First-principles data

According to PET-OMat-S (machine-learned potential), S substituting for C (next to 2 Cr, 3 Ti and 1 V) in Ti4VCrC4 in P-1 (1 in 12) has a substitution energy E_sub of 0.36 eV.
According to DFT (LDA), Zn substituting for Ag in chalcopyrite AgGaSe2 in I-42d (1 in 8) (remark: doubtful: it includes the strain energy of another functional's geometry) has a substitution energy E_sub of 0.19 eV.
According to rev-vdW-DF2, Sb substituting for Te (site 3 of 7) in Mo4SeTe7 in P3m1 (1 in 21) has a substitution energy E_sub of 1.03 eV.
At the rev-vdW-DF2 level, a substitutional cadmium impurity at the silver site in Na3AgIn2 in No. 227 (1/4 substitution) (remark: doubtful: it includes the strain energy of another functional's geometry) shows a substitution energy E_sub of 0.04 eV.
According to DFT (r2SCAN), a substitutional oxygen impurity at the nitrogen site (next to 6 Sc) in Sc4InN5 in No. 12 (1/15 substitution) has a substitution energy E_sub of -2.62 eV.
According to DFT (PBEsol), a substitutional boron impurity at the carbon site (site 2 of 2) in Hf4C3N in No. 166 (1/12 substitution) has a substitution energy E_sub of 1.19 eV.
At the DFT (LDA) level, Bi substituting for Ti (site 3 of 3) in TiSiC2 in P3m1 (1 in 9) (remark: doubtful: it includes the strain energy of another functional's geometry) shows a substitution energy E_sub of 4.08 eV.
At the DFT (PBEsol) level, Sb substituting for Ge (site 5 of 5) in Ge5Si7 in R3 (1 in 10) shows a substitution energy E_sub of 0.89 eV.
According to PBEsol+D3, a substitutional aluminum impurity at the tin site in CdSnF6 in No. 148 (1/4 substitution) (remark: doubtful: it includes the strain energy of another functional's geometry) has a substitution energy E_sub of -1.16 eV.
According to PBE+D3(BJ), a substitutional bismuth impurity at the selenium site (site 3 of 3) in TiSSe in No. 156 (1/12 substitution) has a substitution energy E_sub of 1.47 eV.
According to DFT (PBEsol), a substitutional arsenic impurity at the oxygen site in Li8S3O in No. 221 (1/4 substitution) (remark: doubtful: it includes the strain energy of another functional's geometry) has a substitution energy E_sub of 4.19 eV.
According to r2SCAN+rVV10, a substitutional niobium impurity at the tungsten site in WMoO4 in No. 187 (1/4 substitution) (remark: doubtful: it includes the strain energy of another functional's geometry) has a substitution energy E_sub of -0.91 eV.